crystal & symmetry & theory & average electron effective mass [m0] \\
\hline
LiRhP$_4$O$_{12}$ & C2/c & DFT (r2SCAN) & 1.20 \\
InAl$_2$As$_3$ & Cc & r2SCAN+rVV10 & 0.26 \\
RbTlSe$_2$ & I4/mcm & r2SCAN+rVV10 & 0.38 \\
perovskite sodium iron trifluoride & - & r2SCAN+U & 0.56 \\
KSO$_2$Br & Pmmn & r2SCAN+rVV10 & 0.81 \\
ordered Rb$_{0.25}$K$_{0.5}$Na$_{0.25}$H & Cmcm & DFT (r2SCAN) & 0.74 \\
Na2LiAlH6 & Fm-3m & DFT (r2SCAN) & 0.51 \\
K$_2$PbMnBr$_6$ & R-3 & r2SCAN+U+rVV10 & 1.10 \\